Computed values

r²SCAN run on CaLu2O4 (No. 63), at 600 kelvin finished: κL along a = 4.7 W m⁻¹ K⁻¹, κL along b = 2.7 W m⁻¹ K⁻¹, κL along c = 2.6 W m⁻¹ K⁻¹
r²SCAN+U and HSE06 run on Th2S3-type O3Ti2 (No. 62) finished: max. polar LO freq. = 694 cm^-1
HSE06 run on C6Cs2FeN6Ni (No. 225) finished: clamped-ion dielectric permittivity ε(∞) = 2.99, RI = 1.73, optical anisotropy Δn = 0.000, reflectance in the transparent region below the gap = 0.071, high-frequency polarizability α∞ = 25.3 Å³ per formula unit
HSE06 + spin-orbit coupling run on TiS2 (P63mc), holes finished: thermoelectric power at room temperature and a carrier density of 1e+18 cm⁻³ = 418 μV/K, thermoelectric power at room temperature and a carrier density of 1e+19 cm⁻³ = 235 μV/K, thermoelectric power at room temperature and a carrier density of 1e+20 cm⁻³ = 108 μV/K, thermoelectric power at room temperature and a carrier density of 1e+21 cm⁻³ = 30 μV/K
r²SCAN run on Bi4Ni4Zr3 (No. 121), at 300 kelvin finished: median MFP of heat-carrying phonons = 99 nm, thermal-conductivity-weighted median phonon group velocity = 2.2 km s⁻¹, median relaxation time of heat-carrying phonons = 43 ps
r²SCAN run on SrRhGe3 (I4mm), at 600 K finished: median MFP of heat-carrying phonons = 6.7 nm, thermal-conductivity-weighted median phonon group velocity = 2.1 km s⁻¹, median relaxation time of heat-carrying phonons = 3.0 ps
HSE06 + spin-orbit coupling run on C3H4AgN3 (Pna21), electrons finished: thermoelectric power at 600 K and a carrier density of 1e+18 cm⁻³ = -720 μV/K, thermoelectric power at 600 K and a carrier density of 1e+19 cm⁻³ = -522 μV/K, thermoelectric power at 600 K and a carrier density of 1e+20 cm⁻³ = -326 μV/K, thermoelectric power at 600 K and a carrier density of 1e+21 cm⁻³ = -140 μV/K
PBEsol + spin-orbit coupling run on Ga6IrSr (No. 123) finished: Tc using a Morel–Anderson pseudopotential μ* of 0.10 = 1.5 K, Tc using a Morel–Anderson pseudopotential μ* of 0.16 = 0.49 K